Simulation summary

When KNiO6I (P312) is calculated with DFT (LDA), the mean electron effective mass is 2.83 m_e.

We ran DFT (r2SCAN) on orthorhombic CuLa3 (Pnma) and found that its density of states within about 0.4 eV of the Fermi level is 1.177 states/eV per atom and its energy relative to the Cmcm structure is 4.46 meV/atom.